Calculated properties

## Pb₅S₄Se(010) slab [Immm], 5.9 Å slab
GGA-PBEsol results
mean distance to the nearest neighbour: 2.689 Å
distance between the film's outermost nuclei: 3.247 Å
shortest distance between two atoms: 2.662 Å

## GaSb, (110) thin film, ~11 Å thick, outermost Sb replaced by As
GGA-PBE results
mean distance to the nearest neighbour: 2.589 Å
height between the outermost atoms: 8.803 Å
distance from a replaced site to the nearest atom of the rest of the film: 2.502 Å

## Cu3Au-type ZnPt₃(111) slab, 4.5 Å slab
GGA-PBE results
mean distance to the nearest neighbour: 2.727 Å
distance between the film's outermost nuclei: 2.330 Å
shortest distance between two atoms: 2.715 Å

## AlAs, (001) film, about 8 Å thick, with Ga for the outermost Al
GGA-PBE results
mean distance to the nearest neighbour: 2.639 Å
height between the outermost atoms: 5.431 Å
distance from a replaced site to the nearest atom of the rest of the film: 2.624 Å

## LiPd(112̄0) slab [P6̄m2], 8.2 Å slab
GGA-PBEsol results
mean distance to the nearest neighbour: 2.580 Å
distance between the film's outermost nuclei: 7.545 Å
shortest distance between two atoms: 2.497 Å

## Sn₃SeS₅, nanosheet
GGA-PBEsol results
mean distance to the nearest neighbour: 2.582 Å
height between the outermost atoms: 3.095 Å
lattice constant a: 6.357 Å
mean distance from Se to its 3 nearest neighbours: 2.687 Å
mean distance from S to its 3 nearest neighbours: 2.574 Å

## tetragonal scheelite BiVO₄(001) slab, 11.8 Å slab
GGA-PBE results
mean distance to the nearest neighbour: 1.832 Å
distance between the film's outermost nuclei: 10.62 Å
shortest distance between two atoms: 1.668 Å

## ceria (CeO₂) [Fm3̄m], (111) facet, 12.5 Å slab
GGA-PBEsol results
mean distance to the nearest neighbour: 2.315 Å
distance between the film's outermost nuclei: 10.82 Å
shortest distance between two atoms: 2.302 Å